Crystal, Space group, Case, Method, Remark, Result
cubic MnZrF6, Fm-3m, -1% biaxial strain in the (001) plane, PBE0, -, lowest optical phonon at the zone centre (negative if imaginary) -45.63 cm⁻¹
MnCr2Se4, P-1, -3% biaxial strain in the (001) plane, SCAN+rVV10, -, theoretical band gap 0.51 eV
SrAuZn2Si, Fmm2, -, PET-OMat-S (machine-learned potential), -, volume 20.5 Å³ per atom
La3CoSn, Pm-3m, -, HISS+SOC, -, lowest optical phonon at the zone centre (negative if imaginary) 70.26 cm⁻¹
ordered Ba2ZnSb1.5P0.5, Cm, -, MACE-MPA-0 (machine-learned potential), -, energy of formation -0.86 eV per atom
BaSrCaFeS6, F-43m, -, HSE06, -, lowest optical phonon at the zone centre (negative if imaginary) -91.00 cm⁻¹
CoPdNi4, P3m1, +1.2% uniaxial strain along [11-20], PET-OMat-S (machine-learned potential), -, volume 11.7 Å³ per atom
Ga4BP4Sb, R3m, -, PBEsol, -, bulk modulus 82 GPa
Sc2NiZn, P4/mmm, -, r²SCAN, without LO-TO splitting, top optical phonon 252 cm⁻¹
C2Si3, Cm, -, PET-OMat-S (machine-learned potential), without LO-TO splitting, top optical phonon 977 cm⁻¹
Au2Ag3, R-3m, -, LDA, -, volume 16.3 Å³ per atom
CaMg3La2, P4/mmm, on the lattice of SrMg3La2, HSE06, -, theoretical band gap 0.00 eV